HSE06 + spin-orbit coupling run on pyrite-type GeN2, conduction electrons finished: S (900 K, doping 1e+18 cm⁻³) = -739 μV/K, S (900 K, doping 1e+19 cm⁻³) = -541 μV/K, S (900 K, doping 1e+20 cm⁻³) = -344 μV/K, S (900 K, doping 1e+21 cm⁻³) = -163 μV/K